Calculated properties

| Compound | Space group | Theory | Result |
|---|---|---|---|
| lanthanum palladium germanide LaPd<sub>5</sub>Ge<sub>2</sub> | Immm | r2SCAN | 5d-projected electron count per La site in the occupied bands 2.0; occupied La 5d band centre relative to E<sub>F</sub> -2.68 eV; 4f-projected electron count per La site in the occupied bands 0.2; occupied La 4f band centre relative to E<sub>F</sub> -2.19 eV; 4d-projected electron count per Pd site in the occupied bands 9.3; occupied Pd 4d band centre relative to E<sub>F</sub> -3.34 eV |
| lanthanum rhodium silicide La<sub>3</sub>Rh<sub>4</sub>Si<sub>4</sub> | I-43m | r2SCAN | 5d-projected electron count per La site in the occupied bands 2.2; occupied La 5d band centre relative to E<sub>F</sub> -3.02 eV; 4f-projected electron count per La site in the occupied bands 0.2; occupied La 4f band centre relative to E<sub>F</sub> -2.28 eV; 4d-projected electron count per Rh site in the occupied bands 8.3; occupied Rh 4d band centre relative to E<sub>F</sub> -3.39 eV |
| thallium plutonium vanadium selenide Tl<sub>3</sub>Pu<sub>2</sub>VSe<sub>6</sub> | C2/m | r2SCAN+rVV10 | 6s-projected electron count per Tl site in the occupied bands 1.9; occupied Tl 6s band centre relative to E<sub>F</sub> -5.06 eV; 6p-projected electron count per Tl site in the occupied bands 0.9; 6d-projected electron count per Pu site in the occupied bands 2.2; 5f-projected electron count per Pu site in the occupied bands 5.3; occupied Pu 5f band centre relative to E<sub>F</sub> -1.16 eV |
| Ce<sub>3</sub>PuO<sub>4</sub>Cl<sub>4</sub> | P4mm | r2SCAN+U | 5f-projected electron count per Pu site in the occupied bands 5.2; plutonium 5f band centre (filled states only, valence band top at zero) -1.32 eV; 2p-projected electron count per O site in the occupied bands 4.7; oxygen 2p band centre (filled states only, valence band top at zero) -4.04 eV; 3p-projected electron count per Cl site in the occupied bands 5.4; chlorine 3p band centre (filled states only, valence band top at zero) -4.62 eV |
| copper silicide Cu<sub>3</sub>Si | I4/mmm | r2SCAN | 3d-projected electron count per Cu site in the occupied bands 9.7; occupied Cu 3d band centre relative to E<sub>F</sub> -3.78 eV; 3p-projected electron count per Si site in the occupied bands 3.4; occupied Si 3p band centre relative to E<sub>F</sub> -4.56 eV |
| Pt-Sn compound Pt<sub>3</sub>Sn | P6<sub>3</sub>/mmc | r2SCAN | 5d-projected electron count per Pt site in the occupied bands 9.1; occupied Pt 5d band centre relative to E<sub>F</sub> -3.31 eV; 5s-projected electron count per Sn site in the occupied bands 1.4; occupied Sn 5s band centre relative to E<sub>F</sub> -8.69 eV; 5p-projected electron count per Sn site in the occupied bands 2.6; occupied Sn 5p band centre relative to E<sub>F</sub> -5.15 eV |
| actinium thorium phosphide Ac<sub>4</sub>ThP<sub>5</sub> | I4/m | r2SCAN+rVV10 | 3p-projected electron count per P site in the occupied bands 3.8; occupied P 3p band centre relative to E<sub>F</sub> -2.41 eV |
| Hf<sub>2</sub>Co<sub>2</sub>Ir<sub>2</sub>GaAl | P-4m2 | r2SCAN | 4s-projected electron count per Ga site in the occupied bands 1.1; occupied Ga 4s band centre relative to E<sub>F</sub> -7.69 eV; 4p-projected electron count per Ga site in the occupied bands 2.5; occupied Ga 4p band centre relative to E<sub>F</sub> -3.86 eV; 3p-projected electron count per Al site in the occupied bands 2.4; occupied Al 3p band centre relative to E<sub>F</sub> -3.79 eV |
| Rb<sub>2</sub>UO<sub>2</sub>S<sub>2</sub> | C2/m | r2SCAN+rVV10 | 4p-projected electron count per Rb site in the occupied bands 6.0; rubidium 4p band centre (filled states only, valence band top at zero) -9.52 eV; 6d-projected electron count per U site in the occupied bands 2.3; uranium 6d band centre (filled states only, valence band top at zero) -3.75 eV; 5f-projected electron count per U site in the occupied bands 2.7; uranium 5f band centre (filled states only, valence band top at zero) -2.03 eV |
| Ba2CeAg2Se5 | C2/m | r2SCAN+rVV10 | 4d-projected electron count per Ag site in the occupied bands 9.8; silver 4d band centre (filled states only, valence band top at zero) -3.68 eV; 5p-projected electron count per Ba site in the occupied bands 6.0; barium 5p band centre (filled states only, valence band top at zero) -12.72 eV; 5d-projected electron count per Ce site in the occupied bands 2.2; 4f-projected electron count per Ce site in the occupied bands 1.1 |
| strontium gallium germanide Sr<sub>3</sub>Ga<sub>3</sub>Ge<sub>2</sub> | Cmcm | r2SCAN | 4p-projected electron count per Ge site in the occupied bands 3.4; occupied Ge 4p band centre relative to E<sub>F</sub> -2.76 eV |
| calcium magnesium nitride Ca<sub>5</sub>MgN | Immm | r2SCAN+rVV10 | 2p-projected electron count per N site in the occupied bands 4.9; occupied N 2p band centre relative to E<sub>F</sub> -2.74 eV |
| La-Pd-Au compound La<sub>3</sub>PdAu<sub>3</sub> | Imm2 | r2SCAN | 5d-projected electron count per La site in the occupied bands 2.1; occupied La 5d band centre relative to E<sub>F</sub> -2.40 eV; 4f-projected electron count per La site in the occupied bands 0.2; occupied La 4f band centre relative to E<sub>F</sub> -2.38 eV; 4d-projected electron count per Pd site in the occupied bands 9.3; occupied Pd 4d band centre relative to E<sub>F</sub> -3.07 eV |
| Sr-Sn compound SrSn<sub>8</sub> | I4/mmm | r2SCAN | 5s-projected electron count per Sn site in the occupied bands 1.7; occupied Sn 5s band centre relative to E<sub>F</sub> -6.63 eV; 5p-projected electron count per Sn site in the occupied bands 2.4; occupied Sn 5p band centre relative to E<sub>F</sub> -3.04 eV |
| SmPd2Ge2 | I4/mmm | r2SCAN | 4p-projected electron count per Ge site in the occupied bands 2.9; occupied Ge 4p band centre relative to E<sub>F</sub> -3.39 eV |
| actinium rhodium ruthenium oxide AcRhRuO<sub>6</sub> | P312 | r2SCAN | 4d-projected electron count per Ru site in the occupied bands 5.5; occupied Ru 4d band centre relative to E<sub>F</sub> -4.66 eV; 2p-projected electron count per O site in the occupied bands 4.7; occupied O 2p band centre relative to E<sub>F</sub> -3.88 eV |
| Ba2AgCuSe2F2 | P-4m2 | r2SCAN | 4d-projected electron count per Ag site in the occupied bands 9.8; silver 4d band centre (filled states only, valence band top at zero) -4.00 eV; 5p-projected electron count per Ba site in the occupied bands 6.0; barium 5p band centre (filled states only, valence band top at zero) -12.81 eV; 3d-projected electron count per Cu site in the occupied bands 9.9; copper 3d band centre (filled states only, valence band top at zero) -1.41 eV |
| RbNiVO4 | R-3 | r2SCAN+U | 4p-projected electron count per Rb site in the occupied bands 6.0; rubidium 4p band centre (filled states only, valence band top at zero) -9.29 eV; 3d-projected electron count per Ni site in the occupied bands 8.2; nickel 3d band centre (filled states only, valence band top at zero) -2.41 eV; 3d-projected electron count per V site in the occupied bands 2.9; vanadium 3d band centre (filled states only, valence band top at zero) -3.26 eV |
| platinum sulfide Pt<sub>2</sub>S<sub>3</sub> | R-3m | r2SCAN+rVV10 | 5d-projected electron count per Pt site in the occupied bands 8.4; occupied Pt 5d band centre relative to E<sub>F</sub> -4.18 eV; 3p-projected electron count per S site in the occupied bands 4.3; occupied S 3p band centre relative to E<sub>F</sub> -4.19 eV |
| La-Pd-Cu-Sn compound La<sub>2</sub>PdCu<sub>3</sub>Sn<sub>4</sub> | P-4m2 | r2SCAN | 3d-projected electron count per Cu site in the occupied bands 9.7; occupied Cu 3d band centre relative to E<sub>F</sub> -3.31 eV; 5s-projected electron count per Sn site in the occupied bands 1.4; occupied Sn 5s band centre relative to E<sub>F</sub> -7.58 eV; 5p-projected electron count per Sn site in the occupied bands 2.9; occupied Sn 5p band centre relative to E<sub>F</sub> -2.85 eV |
| sodium silver copper fluoride Na<sub>3</sub>Ag<sub>3</sub>CuF<sub>8</sub> | C2/m | r2SCAN+U | 4d-projected electron count per Ag site in the occupied bands 9.9; silver 4d band centre (filled states only, valence band top at zero) -1.17 eV; 3d-projected electron count per Cu site in the occupied bands 9.1; copper 3d band centre (filled states only, valence band top at zero) -3.72 eV; 2p-projected electron count per F site in the occupied bands 5.7; fluorine 2p band centre (filled states only, valence band top at zero) -3.63 eV |
| sodium mercury palladium fluoride Na<sub>2</sub>HgPdF<sub>6</sub> | P1 | r2SCAN | 5d-projected electron count per Hg site in the occupied bands 9.9; mercury 5d band centre (filled states only, valence band top at zero) -5.46 eV; 4d-projected electron count per Pd site in the occupied bands 8.4; palladium 4d band centre (filled states only, valence band top at zero) -1.23 eV; 2p-projected electron count per F site in the occupied bands 5.7; fluorine 2p band centre (filled states only, valence band top at zero) -3.95 eV |
| Ta-Co-Rh-Ga compound TaCoRhGa | F-43m | r2SCAN | 5d-projected electron count per Ta site in the occupied bands 3.9; occupied Ta 5d band centre relative to E<sub>F</sub> -3.38 eV; 3d-projected electron count per Co site in the occupied bands 7.8; occupied Co 3d band centre relative to E<sub>F</sub> -2.66 eV; 4d-projected electron count per Rh site in the occupied bands 8.2; occupied Rh 4d band centre relative to E<sub>F</sub> -3.74 eV |
| Ti4InGe7 | I-4m2 | r2SCAN | 4s-projected electron count per Ge site in the occupied bands 1.4; occupied Ge 4s band centre relative to E<sub>F</sub> -8.91 eV; 4p-projected electron count per Ge site in the occupied bands 2.8; occupied Ge 4p band centre relative to E<sub>F</sub> -3.86 eV |